{"compound": "MgCd4HgSe6", "space_group": "Cm", "method": "r2SCAN meta-GGA", "unit-cell edge length a [Å]": 15.96, "b-axis lattice constant [Å]": 4.332, "unit-cell edge length c [Å]": 10.29, "ρ [g/cm^3]": 5.559, "mean nearest-neighbour (NN) spacing [Å]": 2.631, "β (conventional cell) [°]": 105.4}
{"compound": "Ga4AlN4P", "space_group": "R3m", "system": "neutral Ga vacancy (site 1 of 4), 30-atom cell, from the pure elements", "method": "DFT (PBEsol)", "formation enthalpy [eV]": -0.23}
{"compound": "(110)-oriented L21 Co2MnGa surface", "system": "film thickness 6.0 Å", "method": "DFT (PBEsol)", "vacuum work function [eV]": 4.77}
{"compound": "NaAgSc2Te4", "space_group": "P4/mmm", "method": "DFT (PBEsol)", "volume [A^3/atom]": 25.4}
{"compound": "rutile chromium dioxide", "method": "DFT (PBEsol)", "mean density of states in a window of roughly ±0.4 eV centred on EF [states/eV per atom]": 0.327, "degree of spin polarisation around EF [%]": 95.39, "maximum site-projected spin moment [μB]": 2.064}
{"compound": "HfSeTe", "space_group": "P3m1", "method": "PBE+D3(BJ)", "unit-cell edge length a [Å]": 3.796, "unit-cell edge length c [Å]": 19.13}
{"compound": "HfZrO4 (HZO)", "space_group": "Pmmn", "system": "(010) surface plane, film thickness 5.4 Å", "method": "DFT (PBE)", "remark": "doubtful: it includes the strain energy of another functional's geometry", "surface energy γ [J m-2]": 1.68}
{"compound": "Mo3Se5Te", "space_group": "Cm", "method": "r2SCAN+D3(BJ)", "remark": "doubtful", "conduction-band effective mass [m_0]": 0.63}
{"compound": "CdCl2", "space_group": "R-3m", "system": "sheet, 5 layers", "method": "PBE+D3(BJ)", "E_vac − E_CBM [eV]": 4.37}
{"compound": "(11-20)-oriented WMoC2 surface", "space_group": "P-6m2", "system": "film thickness 8.7 Å", "method": "r2SCAN meta-GGA", "mean density of states in a window of roughly ±0.2 eV centred on EF [states/eV per atom]": 0.402}
{"compound": "β-PbO", "space_group": "Pbcm", "system": "sheet, 2 layers", "method": "r2SCAN meta-GGA", "mh* (harmonic average over directions) [m_0]": 2.007}
{"compound": "Zr4C3N", "space_group": "Pm-3m", "system": "neutral C on the N site, 32-atom cell, chemical potentials of the pure elements", "method": "MACE-MPA-0 (machine-learned potential)", "formation enthalpy [eV]": 2.03}